First-principles data

As1 Ca1 Mg2 P1 (P3m1, No. 156); evGW0@r2SCAN; calculated VBM–CBM gap 2.41 eV